Computed values

- orthorhombic Nb2Pd3S8 (No. 55): r2SCAN shifted to the HSE06 gap refractive index at long wavelengths 3.42, electronic permittivity 11.7, refractive index at 589 nm 3.99, birefringence at long wavelengths 0.192, birefringence at 589 nm 0.650, onset of direct absorption at 1 per μm 1.36 eV
- triclinic BaF7P (No. 2): r2SCAN shifted to the HSE06 gap refractive index at long wavelengths 1.45, electronic permittivity 2.11, refractive index at 589 nm 1.46, birefringence at long wavelengths 0.027, birefringence at 589 nm 0.028, Abbe number 120
- trigonal Cl7SeTi3 (No. 143): r2SCAN+U+rVV10 shifted to the HSE06 gap refractive index at long wavelengths 2.12, electronic permittivity 4.51, refractive index at 589 nm 2.34, birefringence at long wavelengths 0.161, birefringence at 589 nm 0.334, onset of direct absorption at 1 per μm 2.47 eV
- KBiIF3 (C2/m): r2SCAN shifted to the HSE06 gap refractive index at long wavelengths 1.93, electronic permittivity 3.72, refractive index at 589 nm 2.00, birefringence at long wavelengths 0.103, birefringence at 589 nm 0.136, Abbe number 17
- monoclinic Cl6Cs3InTl2 (No. 12): r2SCAN+rVV10 shifted to the HSE06 gap refractive index at long wavelengths 1.82, electronic permittivity 3.30, refractive index at 589 nm 1.87, birefringence at long wavelengths 0.013, birefringence at 589 nm 0.012, Abbe number 23
- Ca2ThNpN4 (P2/m): r2SCAN shifted to the HSE06 gap refractive index at long wavelengths 2.77, electronic permittivity 7.68, refractive index at 589 nm 2.91, birefringence at long wavelengths 0.369, birefringence at 589 nm 0.495, onset of direct absorption at 1 per μm 1.18 eV
- monoclinic C13H13FO4 (No. 4): r2SCAN+rVV10 shifted to the HSE06 gap refractive index at long wavelengths 1.66, electronic permittivity 2.76, refractive index at 589 nm 1.68, birefringence at long wavelengths 0.049, birefringence at 589 nm 0.054, Abbe number 41
- trigonal BiLiSnTe3 (No. 156): r2SCAN+rVV10 shifted to the HSE06 gap refractive index at long wavelengths 4.60, electronic permittivity 21.2, refractive index at 589 nm 7.23, birefringence at long wavelengths 0.209, birefringence at 589 nm 0.108, onset of direct absorption at 1 per μm 1.05 eV
- hexagonal AlCa3Na3Sb4 (No. 186): r2SCAN+rVV10 shifted to the HSE06 gap refractive index at long wavelengths 2.88, electronic permittivity 8.31, refractive index at 589 nm 3.48, birefringence at long wavelengths 0.042, birefringence at 589 nm 0.119, onset of direct absorption at 1 per μm 1.83 eV
- triclinic C9H24CoNP2S (No. 2): r2SCAN+rVV10 shifted to the HSE06 gap refractive index at long wavelengths 1.76, electronic permittivity 3.10, refractive index at 589 nm 1.80, birefringence at long wavelengths 0.134, birefringence at 589 nm 0.152, Abbe number 30
- orthorhombic Fe2Li2Mo3O12 (No. 60): r2SCAN+U shifted to the HSE06 gap refractive index at long wavelengths 1.96, electronic permittivity 3.83, refractive index at 589 nm 2.04, birefringence at long wavelengths 0.033, birefringence at 589 nm 0.050, onset of direct absorption at 1 per μm 2.72 eV
- CaYbI4 (P2/m): r2SCAN shifted to the HSE06 gap + SOC refractive index at long wavelengths 1.92, electronic permittivity 3.68, refractive index at 589 nm 2.01, birefringence at long wavelengths 0.077, birefringence at 589 nm 0.139, onset of direct absorption at 1 per μm 2.52 eV